Simulation summary

Q: What does HSE06 hybrid DFT give for Y8C2BiAs3 (Amm2)?
A: The computed band gap is 0.00 eV.